Simulation summary

Compound; Symmetry; Theory; Result
SrCa2Pd8Pt; No. 166; r²SCAN; "partial DOS of Sr 4d states at EF per eV and Sr atom 0.21; partial DOS of Ca 3d states at EF per eV and Ca atom 0.097; partial DOS of Pd 4d states at EF per eV and Pd atom 0.72; partial DOS of Pt 5d states at EF per eV and Pt atom 0.96"
Ta2VTe6; No. 12; r2SCAN+rVV10; "average Bader volume of Ta 15.6 Å^3; average Bader volume of V 12.1 Å^3; average Bader volume of Te 34.1 Å^3"
Hf2TiSe4; No. 12; r²SCAN; "partial DOS of Hf 5d states at EF per eV and Hf atom 0.57; partial DOS of Ti 3d states at EF per eV and Ti atom 1.11; partial DOS of Se 4p states at EF per eV and Se atom 0.071"
TiFe6Ga6; Immm; r²SCAN; "partial DOS of Ti 3d states at EF per eV and Ti atom 0.91; partial DOS of Fe 3d states at EF per eV and Fe atom 0.50; partial DOS of Ga 4s states at EF per eV and Ga atom 0.031; partial DOS of Ga 4p states at EF per eV and Ga atom 0.20"
RuPt5; No. 12; r²SCAN; "Drude plasma frequency 4.86 eV; square root of the mean-square Fermi velocity 3.11 ×10⁵ m/s; product of electrical resistivity ρ and carrier mean free path λ 7.23 ×10⁻¹⁶ Ω m²; ωp,min 3.95 eV; highest plasma frequency ωp in any direction 6.16 eV; ρλ along the most favorable axis 4.71 ×10⁻¹⁶ Ω m²"
MgCo2Sn2; No. 59; r²SCAN; "C44 60.5 GPa; C55 59.0 GPa; C66 46.7 GPa"
Tl3Pm2TbTe6; No. 12; r2SCAN+rVV10; "hole effective mass perpendicular to the ab plane 0.18 mₑ; mh* along a 0.25 mₑ; mh* (∥ b) 0.25 mₑ"
Na3Y2MoO6; No. 12; r2SCAN+U shifted to the HSE06 gap; "refractive index at 589 nm normal to the ab plane 1.91; refractive index along the a axis at 589 nm 2.04; refractive index along the b axis at 589 nm 2.04"